DFT results

r²SCAN gives Ba$_3$Cu$_2$RuO$_9$ in #164 a magnetic moment of 0.12 μB per atom.
r²SCAN predicts that La$_{12}$Y$_3$Sc in #123 has a magnetic moment of 0.00 μB per atom.